Simulation summary

Y<sub>2</sub>Sc<sub>4</sub>Ge<sub>3</sub>O<sub>2</sub> (I4/mmm) by r²SCAN → magnetisation μ<sub>0M</sub> 0.047 T, P(E<sub>F</sub>) 13 %
Au<sub>2</sub>MnSn (P4/mmm) by r²SCAN → magnetisation μ<sub>0M</sub> 0.67 T, P(E<sub>F</sub>) -27 %
Ce<sub>2</sub>PuO<sub>4</sub>Te (P4/mmm) by r2SCAN+U → magnetisation μ<sub>0M</sub> 0.48 T, P(E<sub>F</sub>) 100 %
VRhIrZn (Pmm2) by r²SCAN → magnetisation μ<sub>0M</sub> 0.20 T, P(E<sub>F</sub>) 17 %